1. Zr<sub>2</sub>TiRh<sub>3</sub> intermetallic (Immm, orthorhombic), Zr<sub>i</sub> (q = 0) defect, 36-atom cell, μ<sub>i</sub> = μ<sub>i</sub>(pure element): r2SCAN+rVV10 (remark: doubtful: it includes the strain energy of another functional's geometry) defect formation enthalpy ΔH<sub>f</sub> 4.30 eV
2. ThTlAuSeS2 (Cmcm): r²SCAN (remark: doubtful) m<sub>e</sub>* 0.86 m0